We ran DFT-r2SCAN on orthorhombic Er6Ni2Sn (Immm) (remark: 4f moments left out) and found that its net spin moment is 0.0 μ_B/atom.
We ran rev-vdW-DF2 on tetragonal AgIn5Se8 (P-42m) and found that its net spin moment is 0.0 μ_B/atom.
When PbAl2Te4 (P4/nbm) is calculated with r2SCAN+rVV10, the net spin moment is 0.0 μ_B/atom.
When orthorhombic NdFe6Ga6 (Immm) is calculated with DFT-r2SCAN (remark: 4f moments left out), the net spin moment is 1.0 μ_B/atom.
We ran DFT-r2SCAN on tetragonal La4Sn2O (I4/mmm) and found that its net spin moment is 0.2 μ_B/atom.
When rhombohedral Sr6CaSn(BO3)6 (R-3) is calculated with DFT-r2SCAN, the net spin moment is 0.0 μ_B/atom.
When rhombohedral Y2CO (R-3m) is calculated with DFT-r2SCAN, the net spin moment is 0.0 μ_B/atom.
When trigonal MnAs2O6 (P-31m) is calculated with DFT-r2SCAN, the net spin moment is 0.0 μ_B/atom.
We ran DFT-r2SCAN on tetragonal V2Al (I4/mmm) (remark: the magnetic order is undecided) and found that its net spin moment is 0.0 μ_B/atom.
When tetragonal ZnBeGe2N4 (I-4) is calculated with DFT-HSE06, the net spin moment is 0.0 μ_B/atom.
When tetragonal Fe6CoGe (P4/mmm) is calculated with DFT-r2SCAN, the net spin moment is 2.2 μ_B/atom.
When YAlS3 (Pnma) is calculated with DFT-r2SCAN, the net spin moment is 0.0 μ_B/atom.
We ran DFT-r2SCAN on triclinic Na3InO3 (P-1) and found that its net spin moment is 0.0 μ_B/atom.
When orthorhombic CoPd2 (Immm) is calculated with DFT-r2SCAN, the net spin moment is 0.9 μ_B/atom.
When rhombohedral Sr4Se3S (R-3m) is calculated with r2SCAN+rVV10, the net spin moment is 0.0 μ_B/atom.
We ran DFT-r2SCAN on monoclinic LaAsP4 (P21/m) and found that its net spin moment is 0.0 μ_B/atom.